Computed values

Compound; Space group; System; Theory; Remark; Result
hexagonal Sr2NiCu; P63/mmc; (10-10) facet, 3.6 Å thick film; r²SCAN; -; average DOS within approximately ±0.2 eV of the Fermi level 0.643 states/eV per atom
orthorhombic Ti2TaCo3; Imma; -; EAM (force field); -; K_0 149 GPa
SnCoGe; F-43m; (110) surface, 18.7 Å film; GGA-PBEsol; doubtful: the k-mesh, or the interpolation on it, may be too coarse; average DOS within approximately ±0.2 eV of the Fermi level 0.604 states/eV per atom
hexagonal Au3Ag; P-6m2; (11-20) facet, 4.3 Å thick film; r²SCAN; -; "avg. NN distance r_NN 2.802 angstrom; slab thickness between the outermost nuclei 2.805 angstrom; shortest nearest-neighbor distance 2.781 angstrom"